Calculations on a freestanding sheet of PbSeO₃ with LDA yield a hole conductivity effective mass (directional harmonic mean) of 2.215 m₀.

With PBE, we obtain for SiO₂ (I4/mmm, #139) (remark: doubtful) a hole conductivity effective mass (directional harmonic mean) of 1.749 m₀.

With r²SCAN, we obtain for BaHI (P4/nmm, #129) (shear strain of +3.38% between the [100] and [001] directions) a hole conductivity effective mass (directional harmonic mean) of 0.722 m₀.

Calculations on Sr₂TiSnO₆ (I4/m, #87) (under biaxial strain of -3% in the (100) plane) with PBEsol (remark: doubtful) yield a hole conductivity effective mass (directional harmonic mean) of 1.545 m₀.

Calculations on Na₂ZnSi₂O₆ (Fdd2, #43) (uniaxially strained by +2.25% along [010], zero transverse strain) with PBE (remark: doubtful) yield a hole conductivity effective mass (directional harmonic mean) of 6.293 m₀.

With PBE+U, we obtain for cubic PbTiO₃ (Pm-3m, #221) a hole conductivity effective mass (directional harmonic mean) of 0.457 m₀.

With PBEsol, we obtain for Ge₂SiN₄ (I-42d, #122) (remark: doubtful) a hole conductivity effective mass (directional harmonic mean) of 1.421 m₀.

With GFN1-xTB (tight binding), we obtain for beta-Si3N4 (P63/m) (+2.25% biaxial strain in the (0001) plane) a hole conductivity effective mass (directional harmonic mean) of 1.854 m₀, a strain energy of 14.30 meV per atom and an average in-plane stress (tensile positive) of 8.780 GPa.

Calculations on K2SbNbO6 (Pmm2) (-3% biaxial strain in the (100) plane, other dimensions held) with RPBE (remark: doubtful) yield a hole conductivity effective mass (directional harmonic mean) of 1.181 m₀.

With PBEsol, we obtain for a sheet of ScSbSe2Te a hole conductivity effective mass (directional harmonic mean) of 0.387 m₀.

Calculations on SnGeO₃ (C2/m, #12) (+1.5% equibiaxial strain in (001), other strain components zero) with r2SCAN+rVV10 yield a hole conductivity effective mass (directional harmonic mean) of 0.439 m₀, a strain energy of 3.830 meV per atom and an average in-plane stress (tensile positive) of 3.343 GPa.

With PBE, we obtain for Hf₂PdPtGeSi (Pmm2, #25) a hole conductivity effective mass (directional harmonic mean) of 0.423 m₀.